| Compound | Symmetry | System | Method | Remark | Result |
|---|---|---|---|---|---|
| Pt$_{3}$Ni$_{4}$ | C2/m, No. 12 | (100) surface, 5.3 Å film | r2SCAN | doubtful: it includes the strain energy of another functional's geometry | surface energy per unit area 2.27 J m⁻² |
| CuAuAgSn | F$\bar{4}$3m, No. 216 | - | PET-OMat-S (machine-learned potential) | - | mixing energy relative to Cu$_{2}$AgSn and Au$_{2}$AgSn in the Fm$\bar{3}$m structure 31.01 meV atom⁻¹ |
| Au$_{2}$Cu | P$\bar{3}$m1, No. 164 | substitutional Zn impurity at the Au site, 1 in 18 | PBEsol | - | D(E) averaged from about 0.4 eV below to about 0.4 eV above E$_{F}$ 0.293 states/eV per atom |
| rock salt ZrC | Fm$\bar{3}$m, No. 225 | (001) surface, 7.0 Å film | LDA | - | D(E) averaged from about 0.2 eV below to about 0.2 eV above E$_{F}$ 0.194 states/eV per atom |
| FeCo$_{2}$ | P$\bar{3}$m1, No. 164 | (0001) surface, 6.1 Å film | PBEsol | - | D(E) averaged from about 0.2 eV below to about 0.2 eV above E$_{F}$ 1.174 states/eV per atom; electron spin polarization in an energy window around E$_{F}$ -51.20 %; maximum local spin moment 2.371 μ_B |
| ZrO$_{2}$ | Pca2$_{1}$, No. 29 | (100) surface, 10.6 Å film | HSE06@PBE | doubtful: the cells may differ in a second way, such as a distortion that only some of them made, so their differences needn't come from the stated change | VBM depth below vacuum 8.32 eV |
| Ga$_{3}$ScAl$_{2}$N$_{6}$ | P31m, No. 157 | - | PET-OMat-S (machine-learned potential) | - | atomic volume 11.8 Å3/atom |
| Li$_{4}$AlTaO$_{6}$ | Amm2, No. 38 | (010) surface, 5.2 Å film | PBEsol | - | CBM depth below vacuum 1.99 eV |
| SnSiO$_{4}$ | Cmmm, No. 65 | (010) surface, 12.9 Å film | HSE06@PBE | - | calculated bandgap 3.25 eV |
| jacutingaite Pt$_{2}$HgSe$_{3}$ | - | neutral Se-site vacancy, 36-atom cell, from the pure elements | r2SCAN | doubtful: it includes the strain energy of another functional's geometry | defect formation energy 2.49 eV |
| NaGaSe2 | I4/mcm | (101) surface, 7.4 Å film | PBE+D3(BJ) | - | CBM depth below vacuum 3.49 eV |
| Sn$_{3}$SSe$_{2}$ | P$\bar{3}$m1, No. 164 | (10$\bar{1}$0) surface, 3.6 Å film | LAK | doubtful: it includes the strain energy of another functional's geometry | surface energy per unit area 0.28 J m⁻² |
| Ni | - | (0001) film, about 10 Å thick, with Cu for the outermost Ni | LDA | - | D(E) averaged from about 0.2 eV below to about 0.2 eV above E$_{F}$ 1.331 states/eV per atom; electron spin polarization in an energy window around E$_{F}$ -67.76 %; maximum local spin moment 0.637 μ_B |
| TiO$_{2}$ | - | (100)-cut slab, about 14 Å thick | LDA | - | VBM depth below vacuum 7.81 eV |
| hafnium zirconium titanium sulfide HfZrTiS₆ | R3 | ultrathin sheet, 1 ML | r2SCAN+D3(BJ) | - | E$_{form}$ -1.68 eV/atom |
| TaSnSe$_{4}$ | P2/m, No. 10 | - | optB88-vdW | - | D(E) averaged from about 0.2 eV below to about 0.2 eV above E$_{F}$ 0.429 states/eV per atom |